According to BEEF-vdW, the (0001) surface of CoAl3 in P63/mmc (11.2 Å film) has a surface energy of 1.67 J/m2.
At the PET-MAD-S 1.6+D3(BJ) (machine-learned potential) level, a (010)-oriented CsHg₂InSe₄ surface in I222 (12.6 Å thick layer) shows a surface energy of 0.23 J/m2.
According to LDA, a (101)-oriented CuAlSe₂ surface in P4₂/m (4.2 Å thick layer) (remark: doubtful: it includes the strain energy of another functional's geometry) has a surface energy of 0.46 J/m2.
According to PBEsol, a (110)-oriented Hf₄CuZn surface in P4/mmm (6.7 Å thick layer) has a surface energy of 2.08 J/m2.
At the PBEsol level, a (101̄0)-oriented CsMnBr₃ surface in P6₃/mmc (13.1 Å thick layer) (remark: not the ground state) shows a surface energy of 0.09 J/m2.
At the PBEsol level, the (11-20) surface of WCoNi2Si5 in P3m1 (7.5 Å film) shows a surface energy of 2.06 J/m2.
At the r²SCAN level, the (001) surface of Co2PtNi2 in C2/m (8.1 Å film) (remark: doubtful: it includes the strain energy of another functional's geometry) shows a surface energy of 2.43 J/m2.
According to mBEEF, a (110)-oriented Cr₃Si₄ surface in I4/mmm (6.4 Å thick layer) (remark: doubtful: it includes the strain energy of another functional's geometry) has a surface energy of 1.88 J/m2.
At the r²SCAN level, a (100)-oriented SrAl₂Te₄ surface in I422 (4.1 Å thick layer) shows a surface energy of 0.21 J/m2.
According to r²SCAN, a (100)-oriented CaRu₂As₂ surface in I4/mmm (6.2 Å thick layer) has a surface energy of 1.57 J/m2.
At the MACE-MPA-0 (machine-learned potential) level, a (100)-oriented ordered Hg₀.₅Zn₀.₅Se surface in Pna2₁ (3.6 Å thick layer) shows a surface energy of 0.14 J/m2.
According to PET-OMat-S (machine-learned potential), the (101) surface of Y3Ge2 in P4/mbm (3.7 Å film) has a surface energy of 1.27 J/m2.
At the PET-OMat-S (machine-learned potential) level, the (100) surface of CaCo2Si2 in I4/mmm (11.5 Å film) shows a surface energy of 1.71 J/m2.
At the PBEsol level, a (010)-oriented Ba₂Cu₂BiS₅ surface in C2/m (8.1 Å thick layer) shows a surface energy of 0.53 J/m2.
According to r²SCAN, the (100) surface of Cd2HgS3 in Cmc21 (12.4 Å film) has a surface energy of 0.41 J/m2.
According to PET-OMat-S (machine-learned potential), a (100)-oriented Pt₅Cu surface in C2/m (11.6 Å thick layer) has a surface energy of 1.80 J/m2.